Simulation summary

Task: estimate the DFT (r2SCAN) result for a (013) slab of orthorhombic Pr3Ni4As4 (praseodymium nickel arsenide) in Immm, no. 71 (spin polarization neglected).
Answer: specific surface energy 1.09 J/m²

Q: What does DFT (r2SCAN) give for trigonal Zn3Ge3N4 in P-3m1, no. 164?
A: The ρ_calc is 6.01 g/cc, the decomposition energy ΔEd (compound minus competing phases) is 378 meV/atom, the energy of cohesion is 3.41 eV per atom and the electronic density of states at the Fermi level N(EF) is 0.18 per eV per atom.